DFT results

* TiIrP [F$\bar{4}$3m]: r2SCAN meta-GGA (remark: without LO-TO splitting) highest Γ-point phonon frequency 292 cm-1
* Rb$_3$AgO [Pm$\bar{3}$m]: r2SCAN meta-GGA (remark: without LO-TO splitting) highest Γ-point phonon frequency 166 cm-1